When the O atom (of those within 4 Å) whose 1s level changes most at an O vacancy holding two H (charge 0) in amorphous In-Ga-Zn oxide (In:Ga:Zn = 5:1:6) is calculated with LAK ΔSCF on r2SCAN geometries (remark: not checked against measurements; a learned potential made the glass; some sites include a lasting rearrangement of the glass), the O 1s XPS binding-energy shift from the element's mean in the defect-free film (4-site average) is -0.23 eV, the O 1s BE shift vs. the defect-free film's O mean (lowest of 4 sites) is -0.46 eV, the O 1s core-level shift (CLS) from the mean O 1s BE of the defect-free film, maximum across 4 sites is 0.03 eV and the 1-standard-deviation spread of the O 1s XPS chemical shift over 4 sites is 0.25 eV. When one triplet O2 molecule in amorphous SiO2 (OH/Si = 1/6, modeled as Si36O75H6) (at one cell's bottleneck, in a ring of 10 Si and 10 O atoms, centred 2.28 Å from the nearest atom of the undisturbed glass, closest contact O to O 2.58 Å, at the transition state) is calculated with r2SCAN+rVV10 (remark: the glass is a bond-switching model; the search can miss sites where the gas takes an electron or reacts), the highest harmonic normal-mode frequency of the gas species with the glass network fixed is 1630 cm-1, the ω_harm of the guest (2nd highest mode, fixed host) is 250 cm-1, the 3rd largest harmonic wavenumber of the guest species with the host immobilized is 210 cm-1, the 4th highest harmonic vibrational wavenumber of the guest in the rigid glass is 90 cm-1 and the 5th highest harmonic vibrational wavenumber of the guest in the rigid glass is 80 cm-1. We ran transition-state theory on r2SCAN+rVV10 on the reaction Ru(dmpd)* + H2 → RuH* + Hdmpd on amorphous SiO2 with 4.1 OH per nm², carrying the product of O-H* + Ru(dmpd)2 → O-Ru(dmpd)* + Hdmpd (10 Pa gas pressure, 1.45 nm² cell) (remark: not checked against measurements; a spin crossing wasn't calculated; one patch of a glass that a learned potential made; the precursor's own reaction is doubtful; the slab has a lower form) and found that its Arrhenius Ea of the reaction from the adsorbed state at 250 °C is 0.33 eV, its log10 of the forward prefactor in s⁻¹ at 250 °C, with the adsorbed state as the initial state is 13.2, its log10 of the rate constant from the adsorbed state in s⁻¹ at 250 °C is 10.0, its log10 of the reverse rate constant in s⁻¹ at 250 °C is 12.3 and its log10(r_fwd / s⁻¹) per site at 250 °C, reverse reaction neglected is 4.4. We ran transition-state theory on rev-vdW-DF2//r2SCAN+rVV10 on MoCl5 adsorbed on a full inhibitor layer of acetic acid (bound by AcOH + OH* → C2H3O2* + H2O; 4.1 per nm²), less one molecule per cell, on non-crystalline TiO2 with 4.1 surface OH groups per square nanometer (simulation cell cross-section 1.46 nm²) (remark: not checked against measurements; one patch of a glass that a learned potential made; with estimated vibrations) and found that its Arrhenius parameter Ea of molecular desorption at 400 °C is 0.94 eV, its common logarithm of k_des in s⁻¹ for the molecularly adsorbed species leaving intact at 250 °C is 9.5, its common logarithm of k_des in s⁻¹ for the molecularly adsorbed species leaving intact at 400 °C is 11.5 and its common logarithm of k_des in s⁻¹ for the molecularly adsorbed species leaving intact at 550 °C is 12.8. When an O atom (bonded to 2 Ga and 1 Zn at 1.83 to 1.95 Å) in a-InGaZnO (In:Ga:Zn = 1:2:1) (pristine, quenched model 2) is calculated with r2SCAN with semicore states (remark: such values missed their lab check; a learned potential made the glass), the NQCC C_Q for ¹⁷O is 3.90 MHz. We ran HSE06 on a zinc interstitial defect in zinc-blende Si0.5Ge0.5 (ordered alloy, lowest-energy configuration for each charge state) (remark: not checked against measurements) and found that its one third of the trace of the isotropic elastic dipole tensor, Tr(P)/3, in the +1 charge state with the Fermi energy at the valence-band edge (positive if the defect expands the lattice) is 7.4 eV. When the fcc Cu(111) / CsCl-type RuAl(110) junction (listed from the bottom up, matched at 18:8 surface cells, strained by up to 1.3%, close-packed rows parallel) is calculated with r2SCAN + Landauer transport (remark: this method missed its lab check on sharp joins of pure metals; an idealized interface; it has moments that may be an artifact), the RA_↑ is 2.17 fΩ m² and the spin-down channel area-specific resistance is 2.05 fΩ m². We ran HSE06 on a vacancy on the germanium sublattice in rutile GeO2 (P42/mnm, #136) (charge -3, spin 1/2, about C1 symmetry, nucleus: Ge with 6 O at 1.86 to 1.92 Å, 1.92 Å from the atom with the most spin) and found that its nuclear quadrupole coupling constant CQ of ⁷³Ge is 13.9 MHz, its EFG asymmetry parameter η is 0.40, its site spin magnetisation (Voronoi-cell integration) is -0.008 electrons, its integrated s spin density inside the atomic PAW sphere is -0.004 electrons, its atomic p spin population ρp (PAW sphere) is -0.008 electrons and its integrated d spin density inside the atomic PAW sphere is -0.001 electrons.